| Compound | Symmetry | Functional | Density of states within about 0.4 eV of the Fermi level [states/eV per atom] |
|---|---|---|---|
| ordered Hf1.5Ti1.5MoGa2 | C2/m | vdW-DF2 | 0.550 |